{"compound": "α-cristobalite SiO2(101) surface with 4.9 single silanol groups per nm²", "system": "band of the antisymmetric C-H stretch of CH3 bonded to Hf (2 modes per cell) at the reacting site after the step O-H* + Hf(MeCp)2Me(OMe) → O-Hf(MeCp)2Me* + MeOH, cell area 1.6 nm²", "method": "GGA-PBEsol", "remark": "not checked against measurements; the product may have lower forms", "IR intensity per cell with the field normal to the surface [km/mol]": 6.4}